We ran r2SCAN on SrLaIr in P2_1/m and found that its bare Drude plasma energy is 2.38 eV, its lowest of the three principal unscreened plasma energies is 1.86 eV, its lowest plasmon energy is 10.70 eV, its solar absorptance at zero transmittance is 49 %, its fraction of daylight transmitted by a 10-nm-thick film is 41 % and its hyperbolic bandwidth is 0.00 eV. When Ni4Pt5 in I4/mmm is calculated with r2SCAN, the σ_abs/V for a small spherical nanoparticle in water at λ = 400–700 nm is 13 μm²/μm³ and the σ_abs/V for a small spherical nanoparticle in water at λ = 700–1350 nm is 3.0 μm²/μm³.